{"compound": "NaMgP", "space_group": "P4/nmm", "method": "the study of doping limits (r2SCAN, against HSE06's band edges)", "p-type Fermi level limit above Ev [eV]": 0.29, "CBM energy minus n-type Fermi-level pinning energy [eV]": -0.05, "max(n-type doping limit below CBM, p-type doping limit above VBM) [eV]": 0.29}
{"compound": "W4SeS7", "space_group": "P63mc", "method": "the study of doping limits (r2SCAN+rVV10, against HSE06's band edges)", "p-type Fermi level limit above Ev [eV]": -2.03, "CBM energy minus n-type Fermi-level pinning energy [eV]": -1.03}
{"compound": "Ba3O(O2)2", "space_group": "I4mm", "method": "the study of doping limits (r2SCAN, against HSE06's band edges)", "p-type Fermi level limit above Ev [eV]": 0.24}
{"compound": "NaAgF4", "space_group": "I4/mcm", "method": "the study of doping limits (r2SCAN+rVV10, against HSE06's band edges)", "p-type Fermi level limit above Ev [eV]": -0.37}
{"compound": "TiSi17N24", "space_group": "Pm", "method": "the study of doping limits (r2SCAN, against HSE06's band edges)", "p-type Fermi level limit above Ev [eV]": 0.11, "CBM energy minus n-type Fermi-level pinning energy [eV]": -0.15}
{"compound": "CdSiP2", "space_group": "Pca21", "method": "the study of doping limits (r2SCAN, against HSE06's band edges)", "p-type Fermi level limit above Ev [eV]": -0.02, "CBM energy minus n-type Fermi-level pinning energy [eV]": 0.10, "max(n-type doping limit below CBM, p-type doping limit above VBM) [eV]": 0.10}
{"compound": "3R-CuRhO2", "method": "the study of doping limits (r2SCAN, against HSE06's band edges)", "p-type Fermi level limit above Ev [eV]": -0.73, "CBM energy minus n-type Fermi-level pinning energy [eV]": 0.45}
{"compound": "Ruddlesden-Popper Sr2TiO4", "space_group": "I4/mmm", "method": "the study of doping limits (r2SCAN+rVV10, against HSE06's band edges)", "p-type Fermi level limit above Ev [eV]": 0.81, "CBM energy minus n-type Fermi-level pinning energy [eV]": -1.53}
{"compound": "Li3Ga4AsTe6", "space_group": "R3", "method": "the study of doping limits (r2SCAN, against HSE06's band edges)", "p-type Fermi level limit above Ev [eV]": 0.59, "CBM energy minus n-type Fermi-level pinning energy [eV]": 0.29, "lower of the n-type and p-type doping limits [eV]": 0.29}
{"compound": "chalcopyrite lithium gallium ditelluride", "method": "the study of doping limits (r2SCAN, against HSE06's band edges)", "p-type Fermi level limit above Ev [eV]": 0.18, "CBM energy minus n-type Fermi-level pinning energy [eV]": 0.85, "lower of the n-type and p-type doping limits [eV]": 0.18}
{"compound": "KNa2AuO2", "space_group": "Pnnm", "method": "the study of doping limits (r2SCAN, against HSE06's band edges)", "p-type Fermi level limit above Ev [eV]": -0.15}
{"compound": "NaAg2Mg2Ga3S8", "space_group": "P2", "method": "the study of doping limits (r2SCAN, against HSE06's band edges)", "p-type Fermi level limit above Ev [eV]": 0.80, "CBM energy minus n-type Fermi-level pinning energy [eV]": 1.15, "lower of the n-type and p-type doping limits [eV]": 0.80}
{"compound": "Mg2SeS", "space_group": "P-6m2", "method": "the study of doping limits (r2SCAN+rVV10, against HSE06's band edges)", "p-type Fermi level limit above Ev [eV]": -0.37, "CBM energy minus n-type Fermi-level pinning energy [eV]": 0.74}
{"compound": "GaMoTe2S", "space_group": "R3m", "method": "the study of doping limits (r2SCAN+rVV10, against HSE06's band edges)", "p-type Fermi level limit above Ev [eV]": -0.67}
{"compound": "InGaO3", "space_group": "R-3", "method": "the study of doping limits (r2SCAN, against HSE06's band edges)", "p-type Fermi level limit above Ev [eV]": 1.38, "CBM energy minus n-type Fermi-level pinning energy [eV]": -1.12}
{"compound": "ditantalum pentoxide (Ta2O5)", "space_group": "I41/amd", "method": "the study of doping limits (r2SCAN, against HSE06's band edges)", "p-type Fermi level limit above Ev [eV]": 1.51}
{"compound": "Sr3TeS2", "space_group": "P-3m1", "method": "the study of doping limits (r2SCAN+rVV10, against HSE06's band edges)", "p-type Fermi level limit above Ev [eV]": -0.51, "CBM energy minus n-type Fermi-level pinning energy [eV]": -1.34, "max(n-type doping limit below CBM, p-type doping limit above VBM) [eV]": -0.51}
{"compound": "Cu2PdGeO4", "space_group": "C2/m", "method": "the study of doping limits (r2SCAN, against HSE06's band edges)", "p-type Fermi level limit above Ev [eV]": 0.27, "CBM energy minus n-type Fermi-level pinning energy [eV]": 0.95}
{"compound": "defect chalcopyrite zinc aluminum telluride", "method": "the study of doping limits (r2SCAN+rVV10, against HSE06's band edges)", "p-type Fermi level limit above Ev [eV]": 0.49, "CBM energy minus n-type Fermi-level pinning energy [eV]": 0.58, "lower of the n-type and p-type doping limits [eV]": 0.49}
{"compound": "Ho3CuGeS7", "space_group": "P63", "method": "the study of doping limits (r2SCAN, against HSE06's band edges)", "p-type Fermi level limit above Ev [eV]": 0.22, "CBM energy minus n-type Fermi-level pinning energy [eV]": 0.97, "lower of the n-type and p-type doping limits [eV]": 0.22}
{"compound": "hexagonal delafossite YCuO2", "method": "the study of doping limits (r2SCAN, against HSE06's band edges)", "p-type Fermi level limit above Ev [eV]": -0.04}
{"compound": "P2Te3", "space_group": "P21/c", "method": "the study of doping limits (r2SCAN+rVV10, against HSE06's band edges)", "p-type Fermi level limit above Ev [eV]": 0.42, "CBM energy minus n-type Fermi-level pinning energy [eV]": 0.31}
{"compound": "Cu7InAl6O14", "space_group": "R-3", "method": "the study of doping limits (r2SCAN, against HSE06's band edges)", "p-type Fermi level limit above Ev [eV]": -0.51, "CBM energy minus n-type Fermi-level pinning energy [eV]": 2.37}
{"compound": "molybdenum sulfoselenide (MoSeS)", "space_group": "P63mc", "method": "the study of doping limits (r2SCAN+rVV10, against HSE06's band edges)", "p-type Fermi level limit above Ev [eV]": -1.55, "CBM energy minus n-type Fermi-level pinning energy [eV]": -0.95}
{"compound": "baria (BaO)", "space_group": "P63/mmc", "method": "the study of doping limits (r2SCAN+rVV10, against HSE06's band edges)", "p-type Fermi level limit above Ev [eV]": -0.16, "CBM energy minus n-type Fermi-level pinning energy [eV]": -0.36}
{"compound": "In3AlO6", "space_group": "R-3", "method": "the study of doping limits (r2SCAN, against HSE06's band edges)", "p-type Fermi level limit above Ev [eV]": 0.95, "CBM energy minus n-type Fermi-level pinning energy [eV]": -1.38}
{"compound": "La2GaIrO6", "space_group": "P21/c", "method": "the study of doping limits (r2SCAN, against HSE06's band edges)", "p-type Fermi level limit above Ev [eV]": -1.44, "CBM energy minus n-type Fermi-level pinning energy [eV]": 2.06}
{"compound": "NdCdAsO", "space_group": "P4/nmm", "method": "the study of doping limits (r2SCAN, against HSE06's band edges)", "p-type Fermi level limit above Ev [eV]": -0.64, "CBM energy minus n-type Fermi-level pinning energy [eV]": 0.99}
{"compound": "thoreaulite (SnTa2O6)", "method": "the study of doping limits (r2SCAN, against HSE06's band edges)", "p-type Fermi level limit above Ev [eV]": 0.73, "CBM energy minus n-type Fermi-level pinning energy [eV]": 0.85}
{"compound": "TlLa15O24", "space_group": "R-3", "method": "the study of doping limits (r2SCAN, against HSE06's band edges)", "p-type Fermi level limit above Ev [eV]": 1.07, "CBM energy minus n-type Fermi-level pinning energy [eV]": 1.55, "lower of the n-type and p-type doping limits [eV]": 1.07}
{"compound": "Bi3SbO8", "space_group": "P-1", "method": "the study of doping limits (r2SCAN, against HSE06's band edges)", "p-type Fermi level limit above Ev [eV]": 0.74, "CBM energy minus n-type Fermi-level pinning energy [eV]": 0.20}
{"compound": "Sn(CN2)2", "space_group": "Pbcn", "method": "the study of doping limits (r2SCAN+rVV10, against HSE06's band edges)", "p-type Fermi level limit above Ev [eV]": 1.52}